{"compound": "RhMnSe4", "space_group": "P2/m", "system": "sheet, 1 layer", "method": "MS0", "remark": "doubtful: it includes the strain energy of another functional's geometry", "E_f [eV/atom]": -0.49}
{"compound": "Ti3Nb3GeSi2", "space_group": "P-62m", "method": "PET-MAD-S 1.6 (machine-learned potential)", "Hill-averaged shear modulus GH [GPa]": 87.06, "Hill-averaged Young's modulus [GPa]": 221.7, "C11 [GPa]": 281.1, "C12 [GPa]": 99.02, "C13 [GPa]": 117.4, "C33 [GPa]": 239.8}
{"compound": "WPt12Cu3", "space_group": "P4/mmm", "method": "MACE-MPA-0 (machine-learned potential)", "bulk modulus B [GPa]": 230}
{"compound": "MgYAl", "space_group": "P-62m", "system": "(10-10) surface, 12.6 Å film", "method": "PET-OMAD-S (machine-learned potential)", "surface energy [J m⁻²]": 1.32}
{"compound": "Nb8Sn", "space_group": "I4/mmm", "method": "LDA", "DOS within ~0.4 eV of EF [states/eV per atom]": 1.075}
{"compound": "MoVS3Se", "system": "I_S (site 2 of 3) in a sheet, 16.7% I substitution", "method": "GGA-PBEsol", "remark": "doubtful", "WF [eV]": 5.81}
{"compound": "Np2Ni2In", "space_group": "P4/mbm", "system": "(100) surface, film 7.0 angstroms in thickness", "method": "LDA+SOC", "remark": "not the ground state", "DOS within ~0.2 eV of EF [states/eV per atom]": 2.728, "largest local magnetic moment (spin contribution) [μB]": 3.283, "maximum absolute site-resolved orbital moment m_orb [μB]": 3.512}
{"compound": "Au7AgGa2Sb2", "space_group": "I4/mmm", "system": "V_Au^{0} (10-fold site), relative to the pure elements, supercell of 24 atoms", "method": "SCAN", "remark": "doubtful: it includes the strain energy of another functional's geometry", "defect formation energy [eV]": 0.71}